Simulation summary

Within DFT-r2SCAN, sulfur replacing germanium at the Shockley partial of 30° character in germanium (Ge) [Fd-3m] (Burgers vector 1/6⟨112⟩, line along ⟨110⟩, glide plane (111), core structure: glide set, with its core atoms paired along the line, one defect per 16.1 Å of line) (remark: not checked against measurements) is found to have a charge transition level ε(+2/+1) in the bulk, relative to the VBM of 0.09 eV and a charge transition level ε(+1/0) in the bulk, relative to the VBM of 0.31 eV.

Within DFT-r2SCAN, Na_i at the Lomer dislocation in carbon (C) [Fd-3m] (Burgers vector 1/2⟨110⟩, line along ⟨110⟩, glide plane (001), core structure: 5/7 ring, one defect per 10.1 Å of line) (remark: not checked against measurements; the crystal between the cell's cores is strongly sheared) is found to have a core-site defect level (+1/0) above bulk Ev of 1.52 eV, a core-site defect level (0/-1) above bulk Ev of 2.46 eV, a charge transition level ε(+1/0) in the bulk, relative to the VBM of 3.20 eV and a charge transition level ε(0/-1) in the bulk, relative to the VBM of 3.87 eV.

Cr substituting for Si at the 90° Si-core basal Shockley partial in silicon carbide (SiC) [P63mc] (4H polytype, Burgers vector 1/3⟨1-100⟩, line along ⟨11-20⟩, glide plane (0001), core structure: glide set, with the double-period reconstruction, one defect per 12.3 Å of line) was studied in DFT-r2SCAN (remark: not checked against measurements), where its core-site defect level (+1/0) above bulk Ev equals 0.98 eV, its core-site defect level (0/-1) above bulk Ev equals 1.57 eV and its charge transition level ε(0/-1) in the bulk, relative to the VBM equals 2.19 eV.